Calculated properties

FeNbTe2 (P21/c) by r²SCAN+rVV10 -> saturation magnetization 0.24 T, spin polarization at E_F 32 %
RhPd5Au6 (Immm) by DFT (r2SCAN) -> saturation magnetization 0.094 T, spin polarization at E_F -44 %
Mn2Fe3W(PO4)6 (R3) by r²SCAN+U -> saturation magnetization 0.10 T
Ga4Ti11Zn9 (Cmmm) by DFT (r2SCAN) -> saturation magnetization 0.022 T, spin polarization at E_F 5 %
CeNaPb2Te4 (P2/m) by r²SCAN+rVV10 -> saturation magnetization 0.043 T
La2PdSn2 (C2/m) by DFT (r2SCAN) -> saturation magnetization 0.017 T, spin polarization at E_F 31 %
BaCa2MgNi (P4/mmm) by DFT (r2SCAN) -> saturation magnetization 0.053 T, spin polarization at E_F 26 %
InMn3Ni12 (P4/mmm) by DFT (r2SCAN) -> saturation magnetization 1.11 T, spin polarization at E_F -35 %
Cu2H3KO10Se2 (C2/m) by r²SCAN+U -> saturation magnetization 0.11 T
BiCaLa (I4/mmm) by r²SCAN+rVV10 -> saturation magnetization 0.053 T, spin polarization at E_F 5 %
BaNpTiO6 (P-31c) by DFT (r2SCAN) -> saturation magnetization 0.080 T
C18H18N8NiO2 (P-1) by r²SCAN+rVV10 -> saturation magnetization 0.052 T
Rb2Pu2O7 (Imma) by r²SCAN+U -> saturation magnetization 0.25 T
C12H34Gd2N2O26P4 (P-1) by r²SCAN+rVV10 -> saturation magnetization 0.22 T
Ba3IrO7 (P4/mbm) by DFT (r2SCAN) -> saturation magnetization 0.067 T, spin polarization at E_F 100 %
La2YFe9 (R-3m) by DFT (r2SCAN) -> saturation magnetization 1.23 T, spin polarization at E_F -47 %
La2PuRb3Te6 (C2/m) by r²SCAN+rVV10 -> saturation magnetization 0.12 T
NiPtRhSn (F-43m) by DFT (r2SCAN) -> saturation magnetization 0.072 T, spin polarization at E_F -65 %
Cr2MnNiO6 (R3) by r²SCAN+U -> saturation magnetization 0.85 T
Na2O6UV2 (C2/m) by r²SCAN+U -> saturation magnetization 0.49 T
C28H28MnN6O12 (P-1) by r²SCAN+rVV10 -> saturation magnetization 0.084 T
CuNiZr2 (Pm) by DFT (r2SCAN) -> saturation magnetization 0.049 T, spin polarization at E_F 13 %
TiFe4Si2 (P42/mnm) by DFT (r2SCAN) -> saturation magnetization 1.15 T, spin polarization at E_F -35 %
Np2O9Rb3Sr (P3m1) by r²SCAN+U -> saturation magnetization 0.046 T
Na2O3Pu (C2/c) by DFT (r2SCAN) -> saturation magnetization 0.56 T
Al3HfSc2 (Imma) by DFT (r2SCAN) -> saturation magnetization 0.081 T, spin polarization at E_F 27 %
AlNiPt2 (Cmmm) by DFT (r2SCAN) -> saturation magnetization 0.18 T, spin polarization at E_F -44 %
Ir3La2MnSb4 (P-4m2) by DFT (r2SCAN) -> saturation magnetization 0.21 T, spin polarization at E_F -3 %
Gd5Rh3 (P63/mcm) by DFT (r2SCAN) -> saturation magnetization 2.26 T, spin polarization at E_F 37 %
Pa2STe (R-3m) by DFT (r2SCAN) -> saturation magnetization 0.12 T, spin polarization at E_F -1 %
MnNiPd14 (P4/mmm) by DFT (r2SCAN) -> saturation magnetization 0.50 T, spin polarization at E_F -53 %
CuO12Ru3 (R3c) by r²SCAN+U -> saturation magnetization 0.039 T